Formula, Space group, System, Theory, Remark, Result, measured
Zn3S2Se, R3m, -, HSE06 hybrid DFT, -, calculated smallest direct gap 2.749 eV, -
Cd2PCl2, C2/m, -, DFT-LDA, -, calculated smallest direct gap 2.248 eV, -
Pb6SnS3Te4, Cm, -, r²SCAN0, -, calculated smallest direct gap 1.705 eV, -
Ga5Sb2As3, I-4m2, -, DFT-LDA, doubtful: the gap is so narrow that the bands may be crossed or inverted, calculated smallest direct gap 0.061 eV, "GaAs0.6Sb0.4 (alloy, F-43m): band gap 0.95 eV (298 K, E0 transition; flash-evaporated films and bulk samples, optical measurement)"
SnHf2SSe5, Cm, "under uniaxial strain of +3% in the [010] direction, other dimensions fixed", HSE06+D3(BJ), -, "calculated smallest direct gap 0.832 eV; energy relative to the unstrained cell 7.848 meV/atom; uniaxial stress, positive in tension 3.397 GPa", -
GaAg2BO4, I-4, -, HSE06 hybrid DFT, -, calculated smallest direct gap 2.454 eV, -
SnHfGe2O8, Imm2, -, optB88-vdW, -, calculated smallest direct gap 1.702 eV, -
AlAuZr, F-43m, "(001) biaxial strain, ε = +2%", HSE06 hybrid DFT, -, calculated smallest direct gap 0.714 eV, -
CdK2GeS4, I-4, using the K2CdGeSe4 cell parameters, DD-RSH-CAM, -, calculated smallest direct gap 3.895 eV, -
Pb3SSeTe, P3m1, -, DFT (PBEsol), -, calculated smallest direct gap 0.355 eV, -
AuRaSeF, P4/nmm, -, B1WC, -, calculated smallest direct gap 1.111 eV, -
PtZrHfS6, Cm, -, r²SCAN+rVV10, -, calculated smallest direct gap 1.453 eV, -
27R-SiC, R3m, -, GW (G0W0 from r²SCAN), -, calculated smallest direct gap 4.181 eV, "SiC (3C, F-43m): smallest direct gap 6.0 eV (298 K)"
Zn2CdSSe2, Cm, +3% axial strain in the [100] direction, DD-r²SCANH, -, calculated smallest direct gap 2.395 eV, -
TiS2, R-3m, on the lattice of HfS2, HSEsol, -, calculated smallest direct gap 1.229 eV, -
Al3GaInN5, R3m, -, HSE06 hybrid DFT, -, calculated smallest direct gap 2.446 eV, -
Al3Ga4P7, R3m, using the Ga4Al3As7 cell parameters, HSE06 hybrid DFT, -, calculated smallest direct gap 2.116 eV, -
GaKPH, P3m1, -, HSE06 hybrid DFT, -, calculated smallest direct gap 2.792 eV, -
rhombohedral tungsten disulphide, -, shear strain of +6.75% between the [11-20] and [0001] directions, vdW-DF-cx, -, calculated smallest direct gap 1.922 eV, "unstrained WS2 (3R, R3m): smallest direct gap 2.06 eV (77 K, A exciton transition energy, exciton binding not added)"
ZrBi2SrO6, R3, at 4 GPa, HSE06 hybrid DFT, -, calculated smallest direct gap 4.214 eV, -
AlInMgTe4, I-4, -, LDA+U, -, calculated smallest direct gap 1.377 eV, -
CdLiCl3, Pm-3m, -, WC, -, calculated smallest direct gap 2.680 eV, -
H4GeNCl3, R3, at 2 GPa, r²SCAN+rVV10, -, calculated smallest direct gap 1.241 eV, -
PbB2GeO6, R-3, -, optB88-vdW, -, calculated smallest direct gap 3.995 eV, -